{"compound": "Si on C's site near the interface of nitrided SiO2 on the polar faces of 4H-SiC", "system": "0.7 Å into the 4H-SiC from interface 1, the Si face, (0001), of 4H-SiC against nitrided SiO2, at a site bonded to 4 Si", "method": "HSE06", "remark": "one site in one model; shallow levels aren't counted; includes a wider rearrangement of the stack", "stable charge with the Fermi level at the VBM of 4H-SiC [e]": 2, "stable charge with the Fermi level at the CBM of 4H-SiC [e]": 0.00}